Calculated properties

Calculations on Al2STe2 (Imm2) with LMBJ yield a calculated E$_{g}$^dir of 3.171 eV. Calculations on Sr$_{2}$ZnO$_{3}$ (Immm) with rigid-ion Morse (force field) yield a lowest Γ-point phonon frequency excluding acoustic modes (imaginary reported as negative) of -192.9 1/cm. With DFT (PBEsol), we obtain for ordered Mg$_{0.5}$Zn$_{1.5}$Pd (P6/mmm) a ρ(300 K) of 9.4 μΩ cm. With MACE-MPA-0 (machine-learned potential), we obtain for Ag2HgSnS4 (I-42m) a lowest Γ-point phonon frequency excluding acoustic modes (imaginary reported as negative) of 31.37 1/cm.